First-principles data

crystal; case; functional; remark; result
m-hafnium oxide; S_O, charge +3, spin 1/2, on the O site with 3 Hf at a mean 2.08 Å, about C1 symmetry, nucleus: O with 1 S at 1.70 Å and 3 Hf at 2.21 to 2.33 Å, 1.7 Å from the atom with the most spin; r2SCAN on HSE06 geometries; this charge is never the stable one; "quadrupole coupling eQVzz/h of ¹⁷O -7.35 MHz; net spin on the atom (in its Voronoi cell) 0.137 electrons"
initially bare ZrO2(-111) (monoclinic phase), 10.5 O/nm² exchanged, 2 F in for every O out; 1.33 nm² cell; HSE06//r2SCAN+rVV10; a rebuilt layer, which a real surface needn't reach; "highest occupied level of the slab (relative to vacuum) -9.71 eV; lowest unoccupied level of the slab (relative to vacuum) -4.50 eV"
the reactant complex of the gas-phase addition WO2Cl2 + BH3 → WH(O)(BH2O)Cl2; singlet; PBE0-D3(BJ)//ωB97X-D3(BJ); not checked against measurements; enthalpy at 298 K relative to the separated reactants -42.7 kJ/mol
gas-phase reaction Ir(allyl)(chd) → Ir(allyl) + chd; chd: 1,3-cyclohexadiene; a collision-limit estimate on ωB97M(2)//PBE0-D3(BJ); not checked against measurements; "log10 of an upper bound on the high-pressure rate constant in s⁻¹ (200 °C) -18.4; log10 of an upper bound on the high-pressure rate constant in s⁻¹ (300 °C) -11.8; log10 of an upper bound on the high-pressure rate constant in s⁻¹ (400 °C) -7.1"
wurtzite AlN alloyed with Ca and Si at 8.33% and 8.33% of the cation sites, respectively; (0001) film at -2% biaxial strain, one quasi-random Al40Ca4Si4N48 cell; PBEsol; the same calculation in r2SCAN+rVV10 missed its lab check; electromechanical coupling kt² 4.2 %
cyclo[CCH2CH(O)CHCHCH]* + * → cyclo[CCHCH(O)CHCHCH]* + H* over Mo(110); -; r2SCAN+rVV10//rev-vdW-DF2; not checked against measurements; reaction energy (each species adsorbed separately) -0.27 eV
conversion of adsorbed CH2CHCHO and adsorbed oxygen into adsorbed CH2CHCO and adsorbed OH on Ru(0001); -; harmonic transition-state theory on optB88-vdW//rev-vdW-DF2; the same calculation in rev-vdW-DF2 missed its lab check on barriers; "log10 of the forward rate constant in s⁻¹ (200 °C, per site at unit coverages) -2.3; log10 of the forward rate constant in s⁻¹ (300 °C, per site at unit coverages) 0.4; log10 of the forward rate constant in s⁻¹ (400 °C, per site at unit coverages) 2.2; log10 of the backward rate constant in s⁻¹ (300 °C, per site at unit coverages) 4.0"
0.25 ML O(fcc)/Ir(111)-(2×2); "C atom (bonded to 3 H and Pt; 5.4 Å above the adsorbate-free surface's top heavy atom) of intact adsorbed Pt(MeCp)Me3, coverage 0.98 per nm²"; r2SCAN ΔSCF on r2SCAN+rVV10 geometries; "its lab check passed, but had no case like this; a charge-transfer final state, so the main line may lie higher"; core-level C 1s binding energy (from the Fermi level, calibrated to one measured line) 284.13 eV